First-principles data

[r²SCAN] Ta3 Te4(0001) [P63/m], film thickness 8.9 Å: vacuum work function = 4.38 eV
[PBEsol0] CsCr5S8 [C2/m], Cl substituting for S (site 1 of 4), 1 in 16 (remark: not the ground state): computed max. energy gap near EF = 1.034 eV, computed energy gap between occupied and unoccupied states = 0.657 eV, total spin moment per cell = 31 μB, largest atomic spin magnetic moment = 3.340 μB